Crystal & Symmetry & Method & Result \\
\hline
Ca2NiPt3As4 & P-4m2 & r2SCAN & average net Bader charge per Ca atom 1.46 e; average net Bader charge per Ni atom 0.05 e; average net Bader charge per Pt atom -0.82 e; average net Bader charge per As atom -0.13 e \\
V3OF7 & C2221, no. 20 & r2SCAN+U & average net Bader charge per V atom 2.07 e; average net Bader charge per O atom -1.00 e; average net Bader charge per F atom -0.75 e \\